Computed values

Ta2N (P-31m), Bi substituting for Ta, 1 in 18 by PET-OMat-S (machine-learned potential) => substitution energy 5.03 eV
Co1 Mo1 Ru10 (R3̄, no. 148), Ir_Co, 1/4 substitution by r2SCAN => substitution energy -0.83 eV
Ge3 Sr5 (I4/mcm, no. 140), In_Ge (8-fold site), 1/12 substitution by PET-OMAD-S (machine-learned potential) => substitution energy 0.52 eV
Co5 Ni5 Y2 (Pmmm, no. 47), Pt_Ni (next to 4 Co and 4 Ni), 1/10 substitution by HSE06 (remark: doubtful: the cells may be in different spin or electronic states, so their differences needn't come from the stated change) => substitution energy -1.17 eV
Ni3 O8 (R3̄, no. 148), N_O (4-fold site), 1/24 substitution by HSE06 (remark: not the ground state; doubtful: it includes the strain energy of another functional's geometry) => substitution energy 1.56 eV
Pt2B (P63/mmc), Ag substituting for Pt, 1 in 16 by MACE-MPA-0 (machine-learned potential) => substitution energy 0.52 eV
GdNbO4 (C2/c), Eu substituting for Gd, 1 in 4 by PBEsol => substitution energy 1.53 eV
Al3 Mo1 Ru4 (I4/mmm, no. 139), Cu_Ru, 1/16 substitution by SG4 (remark: doubtful) => substitution energy 0.74 eV
O1 Zr3 (R3̄c, no. 167), Nb_Zr, 1/24 substitution by r2SCAN => substitution energy 0.88 eV
Al1 Ca4 Sn3 (C2/c, no. 15), Zr_Ca, 1/16 substitution by LDA (remark: doubtful: it includes the strain energy of another functional's geometry) => substitution energy 1.37 eV
indium gallium zinc oxide (InGaZnO₄) (R3m, no. 160), Sc_Zn, 1/4 substitution by HSE06 (remark: doubtful: it includes the strain energy of another functional's geometry) => substitution energy -3.58 eV
Mg1 Rh1 Zr1 (P4/nmm, no. 129), In_Mg, 1/18 substitution by r2SCAN => substitution energy -0.22 eV